Computed values

- unsupported 6-cation-layer ZrO2 (-111) slab cleaved from the monoclinic P21/c phase, clean, co-doped with 1 Nb_Zr + 1 N_O per 44 Å² cell in the outermost cation layer: LDA on r²SCAN+rVV10 geometries (remark: the same calculation in r2SCAN+rVV10 missed its lab check) E_seg (vs. film center, < 0 favorable) -0.447 eV per Nb